First-principles data

a vertical WS₂/In2Se3-tet heterostructure of monolayers was studied in r²SCAN+rVV10 with HSE06 band edges (remark: this method failed a lab check: barrier for holes), where its valence band offset Ev(In₂Se₃-tet) − Ev(WS₂) equals 0.371 eV.